DFT results

Cs2CuBi (Cmcm); HSE06; calculated band-gap energy 1.35 eV
Ba2Mn3FeAs4 (Pmma); r2SCAN; theoretical density 5.77 g/cc; energy above the lowest-energy combination of other phases 30 meV/atom; E<sub>coh</sub> 3.87 eV per atom
Si; LAK; formation energy per atom 0.00 eV per atom
FrMnF<sub>6</sub> (Pbca); r2SCAN+U (remark: the magnetic order is undecided); maximum atomic magnetic moment μ<sub>max</sub> 1.85 Bohr magnetons; μ<sub>0M</sub> 0.16 T; E(lowest non-FM order) − E(FM) 0.0 meV per magnetic atom
SrCaSc<sub>2</sub>O<sub>5</sub> (Cmcm); PBE; formation energy per atom -3.22 eV per atom
RuO(PO<sub>4</sub>) (C2/c); r2SCAN; cell volume per atom 12.1 Å^3/atom
Tl<sub>2</sub>TiCl<sub>6</sub> (Fm-3m); r2SCAN; formation energy per atom -1.62 eV per atom [experiment: formation enthalpy = -1330 kJ/mol]
RbHS (P4/nmm); HSE06; calculated lowest direct bandgap 4.37 eV
W3Te2S4 (Cm); r2SCAN+D4; exfoliation energy per unit area 21.9 meV/Å²
NaAlO2 (Fd-3m); r2SCAN; theoretical density 3.70 g/cc; energy above the lowest-energy combination of other phases 114 meV/atom; E<sub>coh</sub> 5.29 eV per atom [experiment: NaAlO2 (β, Pna21): density = 2.693 g/cm³]
BaFePdAs<sub>2</sub> (I4/mmm); r2SCAN; energy above the lowest-energy combination of other phases -2 meV/atom; DOS at E<sub>F</sub> 0.31 per eV per atom
Na<sub>2</sub>Pb<sub>2</sub>Fe<sub>5</sub>O<sub>11</sub> (P1); r2SCAN+rVV10; maximum atomic magnetic moment μ<sub>max</sub> 3.84 Bohr magnetons; μ<sub>0M</sub> 0.17 T; E(lowest non-FM order) − E(FM) -60 meV per magnetic atom
Sr<sub>3</sub>La<sub>2</sub>Al<sub>2</sub>O<sub>8</sub>(O<sub>2</sub>) (I4/mmm); r2SCAN; magnetization M 0.00 μ_B/atom
Na<sub>3</sub>Fe<sub>2</sub>O<sub>6</sub> (C2); r2SCAN; theoretical density 3.72 g/cc; energy above the lowest-energy combination of other phases 38 meV/atom; E<sub>coh</sub> 4.26 eV per atom
Mn2Fe2Se5 (P-4); r2SCAN; formation energy per atom -0.60 eV per atom
BeMnAlO4 (#62); r2SCAN+U; magnetization M 0.00 μ_B/atom